Q: What does DFT (r2SCAN) give for Rb2SrCaAs2 (P-4m2)?
A: The volume per atom is 37.4 Å^3/atom.

Q: What does PET-OMat-S (machine-learned potential) give for HfZrB4 (P6/mmm) (1 + 1 superlattice)?
A: The volume per atom is 10.1 Å^3/atom.